Compound & Space group & System & Method & Remark & Result \\
\hline
B19 WIr & Pmma & - & vdW-DF2 & - & lowest zone-center optical phonon frequency (negative if imaginary) 79.19 cm^-1 \\
Zr4CN & Cmmm & +2% biaxial strain in the (010) plane & HSE & - & V/N 17 A^3/atom \\
NbTiC (niobium titanium carbide) & P4/nmm & - & GGA-PBEsol & - & elastic stiffness constant C33 282.2 GPa; elastic stiffness constant C44 102.4 GPa; direction-averaged Drude plasma frequency 4.393 eV; free-carrier plasma energy in the ab plane 5.270 eV; bulk resistivity × MFP, directional mean 11.50 10⁻¹⁶ Ω m²; (ρλ)_ab 8.057 10⁻¹⁶ Ω m² \\
TiZn2Ge (titanium zinc germanide) & C2/m & - & GGA-PBEsol & - & V/N 14 A^3/atom \\
CaIr2SiGe & I4mm & - & LAK & - & V/N 18 A^3/atom \\
ordered ZrTiGe0.5Si0.5 & P4mm & (001) plane strained biaxially by +1% & AM05 & - & electronic density of states near the Fermi level (within about 0.2 eV) 0.872 states/eV per atom; ΔE vs. the undeformed cell 3.085 meV/atom; direction-averaged in-plane stress σip (positive for tension) 2.680 GPa \\
SrNiIn3 & Fmm2 & - & GGA-PBEsol & doubtful & electronic density of states near the Fermi level (within about 0.4 eV) 0.534 states/eV per atom \\
Ba2CrNbS4O2 & I4/mmm & - & PBEsol+DMFT & not the ground state & largest local d moment surviving at long times in the paramagnet 3.025 Bohr magnetons; max. d-shell μ_inst 3.224 Bohr magnetons \\
HfSiO4 & P4/nbm & - & HSE06+BSE & - & exciton binding energy (lowest direct state) 0.852 eV; energy of the lowest optically active exciton 5.006 eV; RI at 589 nm (incl. excitons) 1.996 \\
Mo3S4SeTe & Cm & - & HSE06+D3(BJ) & doubtful: it includes the strain energy of another functional's geometry & formation energy from the elements -0.9 eV atom⁻¹ \\
MgCdSeS & Pmm2 & -1.5% biaxial strain in the (001) plane & HSE & without LO-TO splitting & top zone-centre optical mode 279 cm^-1 \\
MgNiO2 (magnesium nickel oxide) & I41/amd & - & GGA-PBEsol & not the ground state & magnetization M 0.4 μ_B/atom \\